| Formula | Symmetry | System | Theory | Result |
|---|---|---|---|---|
| trigonal LiAgPbTe2 | No. 156 | - | DFT-r2SCAN | V/N 28.5 A^3/atom |
| rhombohedral Mg3InAsSe3 | No. 160 | - | DFT-r2SCAN | incompressibility 51 GPa |
| cubic TiNiSi | No. 216 | - | DFT-r2SCAN | net magnetization 0.00 μB/atom |
| RuOsIr4Zn2Ga4Ge4 | Pnn2 | (103) surface | DFT-r2SCAN | E_surf 1.58 J m⁻² |